Computed values

DFT-PBEsol gives a substitutional scandium impurity in face-centered cubic Co a local moment on the solute of -0.2 μB and a change in the total moment from the defect of -4.2 μB.
RPBE predicts that a substitutional beryllium impurity in fcc Ni has a local moment on the solute of 0.0 μB and a change in the total moment from the defect of -1.6 μB.